Calculated properties

- BiBa (P-6m2): PET-OMAD-S (machine-learned potential) elastic tensor component C44 17.01 GPa, Poisson's ratio (Hill) 0.272, polycrystalline longitudinal sound velocity 2.604 km/s, polycrystalline transverse sound velocity 1.458 km/s, θD from elastic constants 137.0 K
- Zn6AuCa2 (P-3m1): SevenNet-l3i5 (machine-learned potential) elastic tensor component C44 19.33 GPa, Poisson's ratio (Hill) 0.407, polycrystalline longitudinal sound velocity 3.376 km/s, polycrystalline transverse sound velocity 1.336 km/s, θD from elastic constants 168.2 K
- chalcopyrite AlAgSe2: r²SCAN elastic tensor component C44 21.47 GPa, Poisson's ratio (Hill) 0.365, polycrystalline longitudinal sound velocity 4.104 km/s, polycrystalline transverse sound velocity 1.893 km/s, θD from elastic constants 218.4 K
- Zn5MgSe2Te4 (P3m1): PET-OMAD-S (machine-learned potential) elastic tensor component C44 16.56 GPa, Poisson's ratio (Hill) 0.315, polycrystalline longitudinal sound velocity 3.823 km/s, polycrystalline transverse sound velocity 1.986 km/s, θD from elastic constants 221.0 K
- Ba2CN2O (R-3m): MACE-MPA-0 (machine-learned potential) elastic tensor component C44 6.40 GPa, Poisson's ratio (Hill) 0.436, polycrystalline longitudinal sound velocity 4.030 km/s, polycrystalline transverse sound velocity 1.357 km/s, θD from elastic constants 167.0 K
- InZn3GaSe6 (R3m): rVV10 elastic tensor component C44 12.54 GPa, Poisson's ratio (Hill) 0.340
- ordered GeS0.8Se0.2 (R-3m): PET-OMAD-S (machine-learned potential) elastic tensor component C44 60.70 GPa, Poisson's ratio (Hill) 0.277, polycrystalline longitudinal sound velocity 4.935 km/s, polycrystalline transverse sound velocity 2.741 km/s, θD from elastic constants 337.6 K
- ordered Zn0.2Hg0.8Se0.8Te0.2 (I-4m2): Stillinger-Weber (force field) elastic tensor component C44 21.19 GPa, Poisson's ratio (Hill) 0.345, polycrystalline longitudinal sound velocity 3.088 km/s, polycrystalline transverse sound velocity 1.503 km/s, θD from elastic constants 165.7 K
- Cu3AgPt (R3m): MACE-MPA-0 (machine-learned potential) elastic tensor component C44 38.65 GPa, Poisson's ratio (Hill) 0.344, polycrystalline longitudinal sound velocity 4.267 km/s, polycrystalline transverse sound velocity 2.083 km/s, θD from elastic constants 288.4 K
- NiMgP (P4/nmm): PET-OMAD-S (machine-learned potential) elastic tensor component C44 58.83 GPa, Poisson's ratio (Hill) 0.297, polycrystalline longitudinal sound velocity 6.156 km/s, polycrystalline transverse sound velocity 3.308 km/s, θD from elastic constants 457.1 K
- ZrCdRbCsO4 (I-4): LDA elastic tensor component C44 13.45 GPa, highest phonon frequency at q = 0 for the cell used in the calculation 749.7 1/cm, Poisson's ratio (Hill) 0.405, polycrystalline longitudinal sound velocity 3.342 km/s, polycrystalline transverse sound velocity 1.333 km/s, θD from elastic constants 165.2 K
- CaCuRuSi2 (I-4m2): MACE-MPA-0 (machine-learned potential) elastic tensor component C44 63.32 GPa, Poisson's ratio (Hill) 0.297, polycrystalline longitudinal sound velocity 5.787 km/s, polycrystalline transverse sound velocity 3.108 km/s, θD from elastic constants 404.6 K
- MgIrCuGa (F-43m): SG4 elastic tensor component C44 90.05 GPa, Poisson's ratio (Hill) 0.398
- Al2CO (R-3m): PET-OMat-S (machine-learned potential) elastic tensor component C44 102.0 GPa, Poisson's ratio (Hill) 0.233, polycrystalline longitudinal sound velocity 10.09 km/s, polycrystalline transverse sound velocity 5.954 km/s, θD from elastic constants 907.1 K
- HfTe (P-6m2): PET-OMAD-S (machine-learned potential) elastic tensor component C44 113.1 GPa, Poisson's ratio (Hill) 0.241, polycrystalline longitudinal sound velocity 4.323 km/s, polycrystalline transverse sound velocity 2.526 km/s, θD from elastic constants 294.3 K
- SnAg2Ca (P4/mmm): PET-OMat-S (machine-learned potential) elastic tensor component C44 24.69 GPa, Poisson's ratio (Hill) 0.302, polycrystalline longitudinal sound velocity 3.494 km/s, polycrystalline transverse sound velocity 1.862 km/s, θD from elastic constants 218.3 K
- Cd4BeS2Te3 (R3m): PET-MAD-S 1.6 (machine-learned potential) elastic tensor component C44 13.88 GPa, Poisson's ratio (Hill) 0.342, polycrystalline longitudinal sound velocity 3.621 km/s, polycrystalline transverse sound velocity 1.776 km/s, θD from elastic constants 194.4 K
- GeInSbSe (P3m1): rev-vdW-DF2 elastic tensor component C44 16.59 GPa, Poisson's ratio (Hill) 0.254
- SnTaTiHf (P4mm): PET-OMat-S (machine-learned potential) elastic tensor component C44 75.24 GPa, Poisson's ratio (Hill) 0.333, polycrystalline longitudinal sound velocity 4.118 km/s, polycrystalline transverse sound velocity 2.061 km/s, θD from elastic constants 255.1 K
- Rh2NiAl (P4/mmm): MACE-MPA-0 (machine-learned potential) elastic tensor component C44 128.6 GPa, Poisson's ratio (Hill) 0.328, polycrystalline longitudinal sound velocity 5.763 km/s, polycrystalline transverse sound velocity 2.918 km/s, θD from elastic constants 413.6 K
- MgSnSe3 (R-3): PET-OMat-S (machine-learned potential) elastic tensor component C44 16.31 GPa, Poisson's ratio (Hill) 0.333, polycrystalline longitudinal sound velocity 3.965 km/s, polycrystalline transverse sound velocity 1.986 km/s, θD from elastic constants 225.7 K
- AuSrAs (P6_3/mmc): PET-OMAD-S (machine-learned potential) elastic tensor component C44 29.13 GPa, Poisson's ratio (Hill) 0.260, polycrystalline longitudinal sound velocity 3.651 km/s, polycrystalline transverse sound velocity 2.080 km/s, θD from elastic constants 238.4 K
- ordered Ba0.5Ca0.5S (R-3m): PET-OMAD-S (machine-learned potential) elastic tensor component C44 39.22 GPa, Poisson's ratio (Hill) 0.261, polycrystalline longitudinal sound velocity 4.940 km/s, polycrystalline transverse sound velocity 2.811 km/s, θD from elastic constants 310.5 K
- TiSi3C4 (P3m1): PET-OMAD-S (machine-learned potential) elastic tensor component C44 61.45 GPa, Poisson's ratio (Hill) 0.271, polycrystalline longitudinal sound velocity 9.917 km/s, polycrystalline transverse sound velocity 5.557 km/s, θD from elastic constants 828.2 K